DFT results

r2SCAN+rVV10 gives bis(cyclopentadienyl)ruthenium adsorbed on Cl-terminated α-cristobalite SiO2(101) (4.9 Cl/nm²) (1.63 nm² of surface per supercell) a shortest distance from the molecule's H to the surface's Si of 3.07 Å and a net Bader charge of the adsorbed molecule of 0.01 e.